DFT results

Within MACE-MPA-0 (machine-learned potential), CuGaPdTi (F4̄3m, No. 216) is found to have a lowest optical phonon frequency at Γ (imaginary shown as negative) of 102.4 1/cm.
CoGe (Pnma, No. 62) was studied in r²SCAN, where its longest center-to-vertex distance in the Co coordination polyhedron equals 2.449 Å.
NWZr (P31m, No. 157) was studied in HSE06 (remark: doubtful: it includes the strain energy of another functional's geometry), where its formation enthalpy equals -0.78 eV per atom.
Within LAK, Mo₂Te₈TiW (Pmm2, No. 25) (remark: doubtful: the cell's symmetry or starting geometry may have kept it from a lower structure) is found to have an average DOS within approximately ±0.4 eV of the Fermi level of 0.433 states/eV per atom.